1. tetragonal PbCd$_{7}$Be$_{8}$Te$_{16}$ (space group P$\bar{4}$): an optimally tuned hybrid (PBE-based) tuned fraction of short-range exact exchange 30.6 %, second central moment of the Wannier function used in the tuning procedure 4.71 Å²